- Ba6Ni5O15 (space group R32, rhombohedral): r²SCAN+U formation energy -1.98 eV/atom
- Ag2CdGeSe4 (space group I-4, tetragonal): hybrid DFT (HSE06) formation energy -0.42 eV/atom
- SrLa2Sc2O7 (space group I4/mmm, tetragonal): hybrid DFT (HSE06) formation energy -3.48 eV/atom
- Cs2PbO2 (space group P-1, triclinic): r²SCAN+rVV10 formation energy -1.43 eV/atom
- Ba3PbCl4F4 (space group P4mm, tetragonal): DFT (r2SCAN) formation energy -3.23 eV/atom
- Mn2AlC (space group P6_3/mmc, hexagonal): DFT (r2SCAN) formation energy -0.20 eV/atom
- α-Sr3(PO4)2 (space group R-3m, rhombohedral): DFT (r2SCAN) formation energy -3.16 eV/atom [experiment: formation enthalpy = -4129 kJ/mol (298 K)]
- Hf2CoAs (space group P2_1/m, monoclinic): DFT (r2SCAN) formation energy -0.76 eV/atom
- Hf2ZrSi2 (space group P4/mbm, tetragonal): DFT (r2SCAN) formation energy -0.85 eV/atom
- cubic ScF3: r²SCAN+rVV10 formation energy -4.27 eV/atom [experiment: formation enthalpy = -1648 kJ/mol (298 K)]
- ReAlGe (space group P4/nmm, tetragonal): DFT (r2SCAN) formation energy -0.23 eV/atom
- CsLiZnO2 (space group C2/c, monoclinic): DFT (r2SCAN) formation energy -1.60 eV/atom
- NbRh4Pt4 (space group I4/mmm, tetragonal): DFT (r2SCAN) formation energy -0.38 eV/atom
- MoCoSi (space group Pnma, orthorhombic): DFT (r2SCAN) formation energy -0.41 eV/atom
- defect chalcopyrite ZnIn2Te4: r²SCAN+rVV10 formation energy -0.47 eV/atom
- CdGaPS (space group R3m, rhombohedral): DFT (r2SCAN) formation energy -0.63 eV/atom
- Fe21O23 (space group P1): r²SCAN+U formation energy -1.47 eV/atom
- LuMn2Ge2 (space group I4/mmm, tetragonal): DFT (r2SCAN) formation energy -0.50 eV/atom
- HfTa2B6 (space group P6/mmm, hexagonal): DFT (r2SCAN) formation energy -0.82 eV/atom
- Hf2CoIn (space group Fm-3m, cubic): DFT (r2SCAN) formation energy -0.17 eV/atom
- Sr2NdMn2O7 (space group I4/mmm, tetragonal): DFT (r2SCAN) formation energy -2.87 eV/atom
- Sr3P2 (space group I-42d, tetragonal), no spin: DFT (r2SCAN) formation energy -1.26 eV/atom [experiment: Sr3P2 (phase not stated): formation enthalpy = -152 kcal/mol (298 K)]
- Au8Cd (space group I4/mmm, tetragonal): DFT (r2SCAN) formation energy -0.07 eV/atom
- Cu3In (space group P6_3/mmc, hexagonal): DFT (r2SCAN) formation energy -0.01 eV/atom